First-principles data

compound	space group	system	method	remark	result
amorphous In-Ga-Zn-O (In:Ga:Zn = 2:3:1)	-	O atom (bonded to 2 Ga and 1 Zn; 3.29 Å from the defect) at an O vacancy (charge 0; the missing O was bonded to 1 In and 2 Ga; nearest metals Ga at 1.4 Å, Ga at 1.7 Å, In at 2.3 Å, Ga at 3.5 Å and Zn at 3.6 Å)	r²SCAN	not checked against measurements; a learned potential made the glass; with the core hole its sign may differ	initial-state chemical shift of the O 1s binding energy from its mean in the defect-free film -0.50 eV; O 1s binding energy shift without final-state effects, relative to the same atom in the absence of the defect -0.09 eV
an extra K atom in amorphous Al2SiO5	-	Fermi level at mid-gap	r²SCAN	not checked against measurements; a learned potential made the glass	equilibrium charge state 1 e
H-terminated Si(111) (one H per surface Si atom)	-	etch step (*Si)SiHF2 + H2O(g) → *SiH + SiHF2(OH)(g) (H2O breaking the last Si-Si back bond), 1.15 nm² cell	transition-state theory on RPBE//r²SCAN+rVV10	r2SCAN+rVV10 missed its lab check on barriers	log10 of the elementary-step rate per free surface site in s⁻¹ from the gas at p = 1 Torr and T = 25 °C -20.6; log10 of the elementary-step rate per free surface site in s⁻¹ from the gas at p = 1 Torr and T = 250 °C -10.8; log10 of the elementary-step rate per free surface site in s⁻¹ from the gas at p = 1 Torr and T = 600 °C -5.5
two-step thermal ALD recipe for Ru on Ru(0001) (Ru(η4-C4H6)(PhEt) → O2)	-	doses: 10 Pa for 2 s then 100 Pa for 10 s, with 5 s purges, PhEt: ethylbenzene	a mean-field microkinetic model on r²SCAN+rVV10//rev-vdW-DF2 (worse than guessing on published processes)	this model missed its lab check; the precursor already loosens a ligand as it lands; the model has no sink for the precursor's carbon, so any that stays limits growth; no growth of Ru, with solid RuO2 favoured; that may be false, as this functional puts deposition too far uphill; the lack of growth may be false, as a ligand can't leave in the model	net areal density of Ru atoms added per cycle at 200 °C 0.00 atoms/nm²
Si3≡Si• dangling bond near the Al2O3/Si(001) interface	-	0.9 Å into the Si from interface 1, the upper (001) face of Si against Al2O3, total charge 0, reaction: Si-H → H in one of that atom's back bonds	HISS + transition-state theory with a kT/h prefactor	one path at one site in one model; the same calculation in HSE06 missed its lab check	log10 of the forward rate constant (s⁻¹) from the ZPE-corrected barrier at 125 °C -11.2; log10 of the forward rate constant (s⁻¹) from the ZPE-corrected barrier at 400 °C -1.1; common logarithm of the zero-point-corrected back-reaction rate in s⁻¹ at 125 °C 1.8; common logarithm of the zero-point-corrected back-reaction rate in s⁻¹ at 400 °C 6.6
TeO2(OH) → TeO(OH) + O (gas phase)	-	-	PBE0-D3(BJ)//ωB97X-D3(BJ)	not checked against measurements	dissociation energy at 0 K 2.50 eV
reaction RuO2* → RuO* + O* on Al-terminated RuAl(100) precovered with 20.5 O per nm²	-	1.07 nm² cell	r²SCAN+rVV10//rev-vdW-DF2	the same calculation in rev-vdW-DF2 missed its lab check on clean surfaces' barriers; the layer has a lower arrangement that the search missed; the surface itself rearranges; the layer rearranges into a higher form than its reference, and a lower one may exist; may include a further rebuilding of the surface; no saddle, and the path may rise further	highest energy on the proposed pathway, relative to the vapor-phase reactant -0.42 eV
intermediate in the aqueous cleavage of the Ge-S bond of GeH2(OH)-SGeH3 (a cluster model of GeS2) by water	-	3 further explicit waters, in pure water, associative path; at this point: adduct	ωB97M-V/SMD//B3LYP-D4	-	WBI of the Ge–S bond to the leaving group 0.54; intrinsic atomic orbital (IAO) charge on the Ge center 1.00 e; intrinsic atomic orbital (IAO) charge of the departing sulfur -0.65 e
Σ9 (771)/(-5-57)[1-10] asymmetric tilt grain boundary in diamond-cubic C	-	-	HSE06	not checked against measurements; a lower structure may exist	work of separation 7.60 J/m2
4H-CSi	P63mc, hexagonal	H–B defect pair (H_i–B_Si), 4H polytype, charge 0, C3v symmetry, local vibrational mode: the highest of 3, mainly a stretch of C-H	RPBE at r²SCAN's lattice	-	harmonic wavenumber for a supercell of 96 lattice sites with single-k-point sampling 3025 cm⁻¹
amorphous InGaZnO4 (cooled at 270 K/ps)	-	Ga atom (bonded to 4 O at 1.85 to 1.91 Å), defect-free, quenched sample 5	r²SCAN	such values missed their lab check; a learned potential made the glass	nuclear quadrupole coupling constant C_Q of ⁷¹Ga 13.6 MHz; quadrupolar asymmetry 0.82
gas-phase reaction SeClBr → SeCl + Br	-	-	ωB97M-V//PBE0-D3(BJ)	-	bond dissociation enthalpy at 298 K 188.1 kJ mol⁻¹; reaction Gibbs free energy at 298 K and 1 bar 156 kJ mol⁻¹; reaction Gibbs free energy at 500 K and 1 bar 134 kJ mol⁻¹; reaction Gibbs free energy at 700 K and 1 bar 111 kJ mol⁻¹